Crystal & Symmetry & Case & Method & Remark & Result \\
\hline
La_Hf–V_O pair at the 180° domain wall lying in the (010) plane of the polar o-phase (Pca2₁) of HfO2 & - & Pbca-like DW, reversed tetragonal mode, in-register polar layers, q = +1, pair at nonpolar parent positions (0, 0, 0) and (0.25, -0.25, 0.25), O site (CN = 3), ADW = 53 Å² per pair, DW motion via the through-cation-plane O path & r2SCAN+rVV10 & not checked against measurements; the defect's form is only metastable; uncorrected for its images' field, which can attract the wall & ΔE‡ of the domain-wall step through the defect, easier direction 0.780 eV; migration barrier for the domain-wall step through the defect, harder direction 0.978 eV; overall migration barrier of the domain wall past the defect in the easier direction 1.018 eV; overall activation energy for the domain wall to cross the defect, harder direction 1.086 eV \\
LaOs2Si2 & I4/mmm & r2SCAN structure & r2SCAN & - & Fermi velocity averaged over the Fermi surface 5.86 ×10⁵ m/s \\
gaseous AlEt & - & - & ωB97M-V//PBE0-D3(BJ) & - & spin multiplicity 2S+1 of the electronic ground state 1 \\
the reaction Ru(C2H5)Cp(CO)2* + H* → RuCp(CO)2* + C2H6* on Ru(10-15) & - & - & optB88-vdW//rev-vdW-DF2 & the same calculation in rev-vdW-DF2 missed its lab check; a much lower path may exist & reaction barrier referenced to the separately adsorbed reactants 2.04 eV \\
CH3 adsorbed on Mo(110) precovered with 7.1 F per nm² & - & 1.12 nm² cell & rev-vdW-DF2 & the layer rearranges into a higher form than its reference, and a lower one may exist & nearest surface Mo distance from adsorbate C 2.30 Å; longest C-H bond length in the adsorbate 1.13 Å \\
clean platinum (111) surface & - & reaction Ru(tmm)(CO)3 → C7H5O3Ru* + H* (by C-H scission; Ru(tmm)(CO)3 = tricarbonyl(trimethylenemethane)ruthenium) at a full inhibitor layer of aniline (bound by aniline → aniline*; 1.8 per nm²), 1.67 nm² periodic slab, gas held at 10 Pa & transition-state theory on rev-vdW-DF2//r2SCAN+rVV10 & not checked against measurements; from a constrained structure, not a true saddle; the inhibitors move aside, over an unknown barrier; the top may be a constrained point on the way into the layer; with estimated vibrations & lg(k/s⁻¹) for the reaction starting from the adsorbed state, 250 °C 4.4 \\
a-In-Ga-O (cation ratio In:Ga = 1:2) & - & O atom (of a hydroxyl; neighbours In at 2.09 Å (which has 5 O), In at 2.15 Å (6 O); H at 0.977 Å; 0.98 Å from the defect) at an O vacancy holding two H (charge +2; as one H on metal and a hydroxyl; the missing O was bonded to 1 In and 2 Ga; nearest metals Ga at 1.8 Å, In at 2.1 Å, Ga at 2.2 Å, In at 3.3 Å and Ga at 3.6 Å) & LAK on r2SCAN geometries & such values missed their lab check; a learned potential made the glass; the structure isn't a minimum in HSE06; the sign means little, as η is near 1 & ¹⁷O quadrupole coupling constant (C_Q) 5.93 MHz; quadrupolar asymmetry 0.93 \\
aqueous conversion of [Ce(SO4)2(H2O)5] (distorted capped square antiprismatic, singlet, ligand bound by 4 sulfuryl O) to [Ce(SO4)2(H2O)6] (capped square antiprismatic, singlet, ligand bound by 3 sulfuryl O) & - & balanced by liquid water; ligand, in any protonation state: sulfate & LC-ωPBE-D3(BJ)/SMD//B3LYP-D4 with no outer waters & not checked against measurements & standard Gibbs free energy change at 25 °C 9.1 kJ/mol \\
reduced-density amorphous InGaZnO4 (ρ = 5.53 g cm⁻³) & - & O atom (bonded to 1 In and 3 Zn; 2.49 Å from the defect) at interstitial H (charge -1; as H on metal; nearest metals Zn at 1.6 Å, Zn at 1.7 Å, In at 2.3 Å, Ga at 3.3 Å and Zn at 3.5 Å) & r2SCAN & such values missed their lab check; a learned potential made the glass; usually not the lowest form at this charge & ¹⁷O quadrupole coupling constant (C_Q) -2.90 MHz; quadrupolar asymmetry 0.36 \\
non-crystalline In–Ga–Zn oxide with [In]:[Ga]:[Zn] = 1:3:2 & - & O atom (bonded to 1 In, 1 Ga and 1 Zn; 2.57 Å from the defect) at an O vacancy holding one H (charge +1; as H on metal; the missing O was bonded to 1 In, 1 Ga and 2 Zn; nearest metals Ga at 1.8 Å, Zn at 1.9 Å, In at 2.4 Å, Zn at 2.6 Å and Ga at 3.6 Å) & r2SCAN & such values missed their lab check; a learned potential made the glass & ¹⁷O quadrupole coupling constant (C_Q) 5.60 MHz; quadrupolar asymmetry 0.21 \\
clean Si(001)-(2×1) surface, εxx = εyy = −1.5% & - & reaction Sb (adatom) + Si (top layer) → Sb (top layer) + Si (adatom) (incorporation of an adatom), A = 2.29 nm² per surface cell & rev-vdW-DF2//r2SCAN+rVV10 & not checked against measurements & energy of incorporation, negative when favorable -0.28 eV \\
polar orthorhombic (Pca2_1) HfO2, Al on 12.5% of cation sites, Ti on 6.25% of cation sites, compensating O vacancies on 3.12% of O sites & - & zero stress, single Hf26Al4Ti2O62 SQS, single domain, axis 1 ∥ long axis, axis 3 ∥ P (fluorite reference) & r2SCAN+rVV10 & not checked against measurements; the polar phase is strongly distorted & piezoelectric coefficient e33 -2.28 C/m²; piezoelectric coefficient e31 -2.15 C/m²; piezoelectric coefficient e32 -1.83 C/m²; piezoelectric coefficient e15 -0.28 C/m²; piezoelectric coefficient e24 0.67 C/m² \\
gas-phase dissociative electron attachment e⁻ + Sn(OH)(dmap) → Sn(OH) + dmap⁻ & - & dmap: 1-dimethylamino-2-propoxo & ωB97M-V//ωB97X-D3(BJ) & not checked against measurements & thermochemical onset at 0 K 2.38 eV \\
gas-phase reaction GeCl2(py) → GeCl2 + pyridine & - & py: pyridine & r2SCAN-D4//PBE0-D3(BJ) & not checked against measurements & bond dissociation energy at 298 K (as an enthalpy) 99.0 kJ/mol \\
clean Si(001)-2×1, with its top three layers of Ge & - & reaction BH3(g) → BH2* + H* (dissociative adsorption) at the two atoms of one dimer (bare Ge and bare Ge), 2.36 nm² cell & r2SCAN+rVV10 & not checked against measurements & reactant adsorption energy (negative if bound) -1.44 eV; E_rxn (product vs. separated reactants) -1.45 eV \\
cyclo[CCH2CH2CH(O)CHCH2CH2CH] adsorbed on Rh(211) & - & - & r2SCAN+rVV10//rev-vdW-DF2 & the same calculation in rev-vdW-DF2 missed its lab check; the slab's lower magnetic state isn't used & E_f [H2O(g)/CH4(g)/H2(g) reference] 7.35 eV \\
4H-silicon carbide & - & manganese at an interstitial site, 4H polytype, +1 charge state, defect concentration 1×10²⁰ cm⁻³, free-carrier scattering neglected, RTA at 300 K & r2SCAN + T-matrix and Boltzmann transport & this method missed its lab check on dopants that give free carriers; the defect's scattering is probably a little low & frequency at which the cumulative κL reaches 50% of its total 3.2 THz; MFP below which phonons contribute 50% of the lattice thermal conductivity 1000 nm \\
a single Rh adatom on Ta(100) & - & - & r2SCAN+rVV10 & this method missed its lab check on barriers; the program warned about an electronic state & hopping barrier along the easiest diffusion direction 1.920 eV \\
Nb (niobium) & Im-3m & self-supporting film (orientation (110), thickness 0.7 nm), 3 monolayers & PBEsol on rescaled r2SCAN geometries & this method missed its lab check on elements' work functions & work function Φ 4.67 eV \\
Ir(CH2CCH2)(CO)3 adsorbed on Si-terminated IrSi(011) (axes b < a < c) & - & - & rev-vdW-DF2 & this method missed its lab check & formation energy relative to Ir(s), CH4(g), H2O(g) and H2(g) 6.78 eV \\
a-In-Zn-O (cation ratio In:Zn = 1:2) & - & In atom (neighbours O at 2.10, 2.13, 2.17, 2.17, 2.48 and 2.50 Å; nearest metal Zn at 3.10 Å; 4.75 Å from the defect) at an O vacancy (charge +1; the missing O was bonded to 2 In and 1 Zn; nearest metals Zn at 1.7 Å, In at 2.1 Å, In at 2.1 Å, Zn at 2.9 Å and Zn at 3.2 Å) & HSE06 on r2SCAN geometries & a learned potential made the glass; this form is never the stable one in HSE06 & Ns↑ − Ns↓ in the atom's PAW sphere 0.003 electrons; np↑ − np↓ within the atomic PAW sphere 0.002 electrons; local d spin magnetization in the PAW sphere 0.000 electrons \\
vapor-phase conversion of Rh(CH2CHCH2)3 and SiH2Cl2 into RhH(CH2CHCH2)2 and SiHCl2CH2CHCH2 by exchange of ligands & - & - & ωB97X-D3(BJ) & - & Δ‡S at 298 K and 1 bar (singlet PES, referenced to separated reactants) -178.4 J/(mol K); zero-point energy correction to the activation enthalpy from separated reactants (singlet pathway) 4.8 kJ/mol \\
amorphous HfO2 (a-HfO2) & - & - & DD-PBE0 on r2SCAN+rVV10 cells & a learned potential made the glass & calculated Eg (tail states included) 6.14 eV \\
ZnSe (zinc selenide) & F-43m & Se vacancy at the (111) coherent twin boundary, rotational twin, charge state 0 & HSE06 on r2SCAN geometries & not checked against measurements & segregation energy at the site closest to the fault plane (negative = bound) -0.010 eV; E_seg at the most stable site near the fault, negative for binding -0.052 eV \\
α-Al2O3 & R-3c & S on O's site, neutral, 1e20 defects/cm³ & PBEsol (partly with r2SCAN force constants) + T-matrix and Boltzmann transport & the same calculation in r2SCAN missed its lab check & κL (⊥ c, 300 K) 31.0 W m⁻¹ K⁻¹; lattice thermal conductivity along the c axis at 300 K 31.6 W m⁻¹ K⁻¹ \\
PdGa5 & I4/mcm & r2SCAN-optimized geometry & LAK + Boltzmann transport with a constant mean free path & not checked against measurements & [ρ(B) − ρ(0)]/ρ(0) (orbital, B ⊥ J, mean of three axes, Bλ = 100 T nm) 4.5 %; [ρ(B) − ρ(0)]/ρ(0) (orbital, B ⊥ J, mean of three axes, Bλ = 1000 T nm) 120 %; longitudinal orbital MR ratio [ρ(B) − ρ(0)]/ρ(0) at Bℓ = 100 T nm, three-axis mean 1.8 %; longitudinal orbital MR ratio [ρ(B) − ρ(0)]/ρ(0) at Bℓ = 1000 T nm, three-axis mean 26 % \\
wurtzite BeO & P63mc & interstitial W & r2SCAN & this charge state isn't settled & dNN(W–Be) at q = 0 2.08 Å; dNN(W–Be) at q = -2 2.07 Å; dNN(W–Be) at q = -4 1.99 Å \\
gas-phase EI fragmentation pathway IrOF + e⁻ → IrF + O⁺ + 2e⁻ & - & - & r2SCAN-D4//ωB97X-D3(BJ) & not checked against measurements; includes a large, rough spin-orbit shift & thermochemical onset at 0 K 19.73 eV \\
PdPb2 & I4/mcm & r2SCAN structure & r2SCAN & - & product of bulk resistivity and electron mean free path for current along a, with constant mean free path 11.7 ×10⁻¹⁶ Ω m²; ρλ along the c axis at constant λ 13.5 ×10⁻¹⁶ Ω m²; ρ0λ from the directionally averaged conductivity in the constant-mean-free-path approximation 12.2 ×10⁻¹⁶ Ω m² \\
amorphous HfSiO4 & - & reaction Si-O + H2O → Si-OH + H-O of one molecule with one Si-O bond, at one 1.62 Å bond picked as typical, with the attacked Si bonded to 4 O, and the leaving O to 2 Si at an angle of 133° to the bond & rev-vdW-DF2 on r2SCAN+rVV10 geometries & not checked against measurements; a learned potential made the glass; the search is unsure in glasses with a metal & energy of the molecular precursor state relative to the gas-phase molecule plus the empty glass -0.33 eV \\
gas-phase reaction [ZnCl(NMe2)]2 → 2 ZnCl(NMe2) & - & - & ωB97M-V//PBE0-D3(BJ) & not checked against measurements & dissociation enthalpy at 298 K 171.1 kJ/mol; reaction Gibbs free energy at 298 K and 1 bar 112 kJ/mol; reaction Gibbs free energy at 500 K and 1 bar 71 kJ/mol; reaction Gibbs free energy at 700 K and 1 bar 32 kJ/mol \\
Si (Fd-3m) with Tl on 1.56% of the Si sites (7.7×10²⁰ cm⁻³) & - & periodic array of neutral dopants, at the undoped r2SCAN lattice, no spin-orbit coupling & r2SCAN & not checked against measurements & number of mobile holes per impurity atom 1 \\